[r²SCAN] ReK3TeO8 in R3m: field gradient Vzz (Re) = 0.167 ×10²¹ V/m², field gradient's asymmetry (Re) = 0.00, quadrupole coupling size (Re) = 7.81 MHz, highest NQR line (Re) = 2.34 MHz, field gradient Vzz (Te) = -0.056 ×10²¹ V/m², field gradient's asymmetry (Te) = 0.00
[r²SCAN] Ca2InGa3Al4 in P-4m2: field gradient Vzz (Ca) = 0.82 ×10²¹ V/m², field gradient's asymmetry (Ca) = 0.10, quadrupole coupling size (Ca) = 0.807 MHz, highest NQR line (Ca) = 0.173 MHz, field gradient Vzz (In) = -9.60 ×10²¹ V/m², field gradient's asymmetry (In) = 0.00
[r2SCAN+rVV10] Mg2UBa2As4 in C2/m: field gradient Vzz (Ba) = -2.47 ×10²¹ V/m², field gradient's asymmetry (Ba) = 0.25, quadrupole coupling size (Ba) = 14.1 MHz, highest NQR line (Ba) = 7.13 MHz, field gradient Vzz (Mg) = 0.73 ×10²¹ V/m², field gradient's asymmetry (Mg) = 0.26
[r2SCAN+rVV10] CuYCsBr5 in C2/c: field gradient Vzz (Cu) = -1.19 ×10²¹ V/m², field gradient's asymmetry (Cu) = 0.41, quadrupole coupling size (Cu) = 6.35 MHz, highest NQR line (Cu) = 3.26 MHz